{"formula": "amorphous-phase InGaZnO4", "case": "In atom (neighbours O at 2.09, 2.12, 2.14, 2.24, 2.28 and 2.60 Å; nearest metal Zn at 3.12 Å), sample 2, generated by quenching, no defect introduced", "xc": "HSE06 ΔSCF on r2SCAN geometries", "remark": "not checked against measurements; a learned potential made the glass", "XPS chemical shift ΔEb of the In 3d level relative to its mean in the defect-free film [eV]": -0.24}
{"formula": "amorphous-phase In2O3", "case": "nearest metal to an H on metal at an O vacancy holding two H (charge +2)", "xc": "LAK ΔSCF on r2SCAN geometries", "remark": "not checked against measurements; a learned potential made the glass; without the cell's charged background, about 0.2 eV higher per unit of positive charge", "mean In 3d core-level binding-energy shift over 4 In sites (relative to the In mean in the defect-free film) [eV]": 0.29, "lowest In 3d chemical shift from the mean indium binding energy in the defect-free film (4 sites where the atom is indium) [eV]": 0.05, "In 3d core-level binding energy shift relative to the In average in the defect-free film (maximum over 4 sites where the atom is In) [eV]": 0.47}